DFT results

[optB88-vdW//rev-vdW-DF2] formation of CH3CH(CH3)O* and H* from CH3CH(CH3)OH* on the Ir(111) slab with Cp preadsorbed at a surface density of 1.9 nm⁻², slab cell with a surface area of 1.61 nm² (remark: the same calculation in rev-vdW-DF2 missed its lab check on clean surfaces' barriers; the layer has a lower arrangement that the search missed): reaction barrier measured from the adsorbed reactant = 0.60 eV
[r²SCAN+rVV10//rev-vdW-DF2] reaction Ru(CH3C(CH2)CHC(CH2)CH2)(dmpd)* → Ru(dmpd)* + CH3C(CH2)CHC(CH2)CH2* on Ru(10-15), dmpd: 2,4-dimethylpentadienyl (remark: the same calculation in rev-vdW-DF2 missed its lab check; only an estimate, as no saddle converged): reaction barrier measured from the adsorbed reactant = 0.71 eV
[r²SCAN+rVV10//rev-vdW-DF2] CH3C(CH2)(CH3)N* → CH3C(CH2)CH3* + N* on Mo(110) already carrying 23.2 × 10¹⁴ B adatoms/cm², slab cell with a surface area of 1.12 nm² (remark: the same calculation in rev-vdW-DF2 missed its lab check on clean surfaces' barriers): reaction barrier measured from the adsorbed reactant = 1.20 eV, E_TS − E(separately adsorbed products) = 1.48 eV, transition-state energy relative to that on the clean surface, both referenced to the gas phase = 1.17 eV
[RPBE//rev-vdW-DF2] CH2OH* → CH2* + OH* on the Mo/Si-terminated tetragonal MoSi2(110) surface: reaction barrier measured from the adsorbed reactant = 0.47 eV
[rev-vdW-DF2] elementary step CHCHCCHCH* + * → CHCHCCHC* + H* on Rh(100) (remark: this method missed its lab check): reaction barrier measured from the adsorbed reactant = 0.99 eV